DFT results

1. Ge2Pd3PtSi2 (No. 8): r²SCAN density of states within about 0.4 eV of the Fermi level 0.244 states/eV per atom
2. C5Si4Ta (No. 156): GFN1-xTB (tight binding) density of states within about 0.4 eV of the Fermi level 0.228 states/eV per atom
3. MgMn4O8 (R-3m): GGA-PBEsol density of states within about 0.4 eV of the Fermi level 0.383 states/eV per atom, spin polarisation near the Fermi level -91.61 %, largest spin moment on one atom 2.147 μB
4. CTaZr2 (No. 194), neutral zirconium vacancy defect (Vac_Zr), 32-atom supercell: GGA-PBEsol density of states within about 0.4 eV of the Fermi level 0.733 states/eV per atom
5. yuanjiangite (AuSn): GGA-PBE density of states within about 0.4 eV of the Fermi level 0.352 states/eV per atom
6. 1T-platinum ditelluride, substitutional bromine impurity at the tellurium site (Br_Te), 1 of 18 replaced: GGA-PBE density of states within about 0.4 eV of the Fermi level 0.394 states/eV per atom
7. CaLi4MgSi2 (No. 160), neutral lithium vacancy defect (Vac_Li) (next to 4 Li, 3 Mg and 3 Si), 32-atom supercell: GGA-PBEsol density of states within about 0.4 eV of the Fermi level 0.215 states/eV per atom
8. ordered Hf0.8Ti0.2C (No. 166): GGA-PBEsol density of states within about 0.4 eV of the Fermi level 0.156 states/eV per atom
9. Ni (Fm-3m): GGA-PBE density of states within about 0.4 eV of the Fermi level 1.548 states/eV per atom, spin polarisation near the Fermi level -68.82 %, shear modulus (Hill average) 93.84 GPa, Young's modulus (Hill average) 242.9 GPa, elastic constant C11 275.3 GPa, elastic constant C12 157.5 GPa; vs measured: shear modulus = 76 GPa (fcc), Young's modulus = 200 GPa (annealed), C11 = 246.5 GPa (fcc), C12 = 147.3 GPa (fcc)
10. Nb2NiS5 (No. 63): GGA-PBE density of states within about 0.4 eV of the Fermi level 0.280 states/eV per atom
11. AuSb2 (Pa-3), Si substituting for Sb, 1 in 16: r²SCAN density of states within about 0.4 eV of the Fermi level 0.392 states/eV per atom
12. Ta2BP (R-3m), neutral C interstitial, 28-atom cell: GGA-PBEsol density of states within about 0.4 eV of the Fermi level 0.350 states/eV per atom
13. Se4SnW (No. 187), substitutional antimony impurity at the selenium site (Sb_Se) (next to 3 W), 25% Sb doping: DFT-LDA (remark: doubtful: the average over energy may be far from the value at the Fermi level itself, and can even change the other way) density of states within about 0.4 eV of the Fermi level 0.388 states/eV per atom
14. LaPdGa3 (I-4m2), neutral La vacancy, 25-atom cell: DFT-LDA density of states within about 0.4 eV of the Fermi level 0.482 states/eV per atom
15. NNbTa (No. 157): TPSS density of states within about 0.4 eV of the Fermi level 0.400 states/eV per atom
16. HfZr2Ti2N5 (Cm), C substituting for N (next to 1 Hf, 1 Ti and 4 Zr), 1 in 15: r²SCAN density of states within about 0.4 eV of the Fermi level 0.362 states/eV per atom
17. PdFe (R-3m): GGA-PBEsol density of states within about 0.4 eV of the Fermi level 0.926 states/eV per atom, spin polarisation near the Fermi level -62.99 %, largest spin moment on one atom 2.848 μB; vs measured: PdFe (CuAuI type, P4/mmm): ordered moment = 2.85 μB (for Fe)
18. Pb2PF (R-3m), S substituting for P, 25% S: GGA-PBE (remark: doubtful) density of states within about 0.4 eV of the Fermi level 0.199 states/eV per atom
19. Hf2Ti4C3N3 (P1): r²SCAN density of states within about 0.4 eV of the Fermi level 0.290 states/eV per atom
20. C5NbTa2Ti2 (No. 160), substitutional phosphorus impurity at the carbon site (P_C) (site 3 of 5), 5% P doping: GGA-PBEsol density of states within about 0.4 eV of the Fermi level 0.310 states/eV per atom
21. NbTe4W (No. 187), neutral niobium self-interstitial (Nb_i), 24-atom supercell: DFT-LDA density of states within about 0.4 eV of the Fermi level 0.465 states/eV per atom
22. HfN7Nb2Zr4 (No. 12): GGA-PBEsol density of states within about 0.4 eV of the Fermi level 0.338 states/eV per atom
23. AlBGa2Sb4 (No. 160): GGA-PBEsol density of states within about 0.4 eV of the Fermi level 0.061 states/eV per atom
24. IrMn3N (No. 166): GGA-PBEsol (remark: not the ground state) density of states within about 0.4 eV of the Fermi level 1.205 states/eV per atom, spin polarisation near the Fermi level 22.32 %, largest spin moment on one atom 2.608 μB